Crystal; Case; Theory; Cl-As distance in the product between the atoms that were meant to bond [Å]; H-As bond length of the newly formed bond in the product [Å]
(111)B-oriented GaAs with a clean 2×2 surface; reaction HCl(g) → Cl* + H* (dissociative adsorption) at two atoms of one trimer (bare As and bare As), surface cell area 1.66 nm²; r2SCAN+rVV10; 2.80; 1.50